MGGAC run on AgFO, (010) film, around 10 Å in thickness, indices relative to the ordered structure's axes, outermost Ag exchanged for Au finished: IP = 6.18 eV
DFT (PBEsol) run on GaIn6Se3Te4 [Cm] finished: mean density of states in a window of roughly ±0.4 eV centred on EF = 0.425 states/eV per atom
r2SCAN meta-GGA run on Ta4GaTe2Se2S4 [Imm2] finished: density = 7.425 g/cc, mean nearest-neighbour distance = 2.429 Å, unit-cell parameter a = 7.464 Å, b-axis length = 7.576 Å, lattice constant c = 10.56 Å, avg. NN distance (Te) = 2.559 Å
r²SCAN+D3(BJ) run on AsBaF(110) surface [Cmcm], 8.5 Å slab finished: E_vac − EF = 2.02 eV